Computed values

Crystal	Symmetry	Case	Functional	Result
scandium(II) oxide	No. 166	-	GGA-PBEsol	formation energy per atom -2.97 eV/atom
Ti₃AlC	No. 166	Cd replacing Al, 1 in 7	r2SCAN meta-GGA	substitution energy E_sub 0.57 eV
V₂Te₃	-	sheet	optB88-vdW	work function φ 4.70 eV
TiPt₂CuAl₂	No. 10	-	PET-OMat-S (machine-learned potential)	minimum optical phonon frequency ω_min at the Γ point (imaginary modes negative) 29.52 1/cm
CsP₂H₃O₆	No. 2	neutral O vacancy (site 3 of 6), 24-atom cell	WC	calculated maximum gap around the Fermi energy 4.087 eV; calculated energy gap between occupied and unoccupied states 4.087 eV
LiYbCu₂P₂ (10-10)	No. 164	10.2 Å film	r2SCAN meta-GGA	mean nearest-neighbour distance 2.380 Å; film thickness (nucleus to nucleus) 9.110 Å; minimum distance between any two atoms 2.190 Å
BaLaAs	No. 69	-	HSE06 hybrid DFT	volume per atom 33.7 Å3/atom
HfTi₂GeO₈	No. 71	-	HSE06 hybrid DFT	volume per atom 10.6 Å3/atom
BaSrMgAs₂ (110)	No. 36	13.1 Å film	HSE06 hybrid DFT	surface energy γ 0.87 J/m^2
beta-silver tetraiodocadmate	No. 121	-	GGA-PBEsol	volume per atom 36.3 Å3/atom
MgSc₂Si₂	No. 127	Nb replacing Sc, 1 in 12	GGA-PBEsol	electronic density of states near the Fermi level (within about 0.4 eV) 0.415 states/eV per atom
ScCoPdAl (110)	No. 216	6.5 Å film	mBEEF	electronic density of states near the Fermi level (within about 0.2 eV) 0.537 states/eV per atom; spin polarisation near the Fermi level 6.36 %; maximum site-projected spin moment 1.482 Bohr magnetons